First-principles data

crystal; space group; method; Fermi velocity [10⁵ m/s]
GaV3Nb2; R-3m, no. 166; r2SCAN; 2.32
Cd5PtTh3; P-6, no. 174; r2SCAN; 3.53
TcAs; Pnma, no. 62; r2SCAN; 2.54